{"formula": "gaseous GeF4(NHMe2)", "case": "name: (dimethylamine)tetrafluorogermanium", "xc": "binary-encounter-Bethe (BEB) theory on G0W0 levels//ωB97X-D3(BJ)", "remark": "not checked against measurements", "Maxwellian electron-impact ionization rate coefficient at T_e = 2 eV [m³/s]": 6.4e-17, "Maxwellian electron-impact ionization rate coefficient at T_e = 3 eV [m³/s]": 9.5e-16, "Maxwellian electron-impact ionization rate coefficient at T_e = 5 eV [m³/s]": 9.8e-15, "Maxwellian electron-impact ionization rate coefficient at T_e = 10 eV [m³/s]": 7.2e-14}
{"formula": "gaseous HfCl", "case": "name: hafnium monochloride", "xc": "binary-encounter-Bethe (BEB) theory on Hartree-Fock orbitals with an ωB97M-V threshold", "remark": "not checked against measurements; its ionization threshold is unsure", "Maxwellian electron-impact ionization rate coefficient at T_e = 2 eV [m³/s]": 1.5e-15, "Maxwellian electron-impact ionization rate coefficient at T_e = 3 eV [m³/s]": 7.2e-15, "Maxwellian electron-impact ionization rate coefficient at T_e = 5 eV [m³/s]": 2.9e-14}
{"formula": "gaseous GeI", "case": "name: iodogermylidyne radical", "xc": "binary-encounter-Bethe (BEB) theory on G0W0 levels//ωB97X-D3(BJ)", "remark": "not checked against measurements", "Maxwellian electron-impact ionization rate coefficient at T_e = 2 eV [m³/s]": 1e-15, "Maxwellian electron-impact ionization rate coefficient at T_e = 3 eV [m³/s]": 5.9e-15, "Maxwellian electron-impact ionization rate coefficient at T_e = 5 eV [m³/s]": 2.7e-14, "Maxwellian electron-impact ionization rate coefficient at T_e = 10 eV [m³/s]": 1e-13}
{"formula": "gaseous Sn(iPr)(NMe2)", "case": "name: (dimethylamido)(isopropyl)tin", "xc": "binary-encounter-Bethe (BEB) theory on G0W0 levels//ωB97X-D3(BJ)", "remark": "not checked against measurements", "Maxwellian electron-impact ionization rate coefficient at T_e = 2 eV [m³/s]": 1.2e-15, "Maxwellian electron-impact ionization rate coefficient at T_e = 3 eV [m³/s]": 7.3e-15, "Maxwellian electron-impact ionization rate coefficient at T_e = 5 eV [m³/s]": 3.9e-14, "Maxwellian electron-impact ionization rate coefficient at T_e = 10 eV [m³/s]": 1.8e-13}